Calculated properties

| Crystal | Symmetry | Case | Functional | Remark | Result |
|---|---|---|---|---|---|
| NaAgC2N2 | R-3m | - | LAK | doubtful: it includes the strain energy of another functional's geometry | formation energy per atom -0.15 eV per atom |
| Ba2SrS3 | P-3m1 | - | DFT-PBEsol | - | K_0 48 GPa |
| Al5P2AsSb2 | R3m | 43% unlike-species pairs, R3m ordering | DFT-PBEsol | - | V/N 24.3 Å³/atom |
| C49 ZrSi2 | - | - | rSCAN | - | electronic density of states near the Fermi level (within about 0.2 eV) 0.236 states/eV per atom |
| PtGeNiSi3 | Pm | - | DFT-PBEsol | - | formation energy per atom -0.27 eV per atom |
| Ag8CuSn3 | P3m1 | pressure: 0.5 GPa | OFR2 | doubtful | electronic density of states near the Fermi level (within about 0.4 eV) 0.359 states/eV per atom |
| Nb3W2Mo2 | R-3m | - | optB88-vdW | - | electronic density of states near the Fermi level (within about 0.2 eV) 0.525 states/eV per atom |
| NdIr2Cd | Pmma | - | HSE12s | 4f levels left out | calculated electronic band gap 0.00 eV |